Computed values

GGA-PBEsol predicts that GaSe (gallium selenide) (I4/mmm, No. 139) has a calculated VBM–CBM gap of 0.00 eV. Measurements on GaSe (ε) find a band gap of 2.0 eV (298 K, direct).
HSE predicts that NbPdNO (P4/nmm, No. 129) has a calculated VBM–CBM gap of 0.00 eV.